{"formula": "ZnEt2 adsorbed on Ge(111), with one Cl on each top Ge atom", "case": "coverage 0.80 per nm², reacted: split into ZnC2H5Cl (with Cl from the surface, unbound) and C2H5 (on Ge), 1 Zn-C bond opened", "xc": "ωB97M-V//r2SCAN+rVV10", "remark": "not checked against measurements; other products may be lower", "adsorption energy of the reacted state relative to the gas-phase molecule (negative if exothermic) [eV]": -1.61}